DFT results

crystal & space group & system & theory & calculated smallest direct gap [eV] \\
\hline
rhombohedral Mg$_3$Be$_2$Se$_2$Te$_3$ & R3m & (0001) plane strained biaxially by +2% & B3LYP & 2.820 \\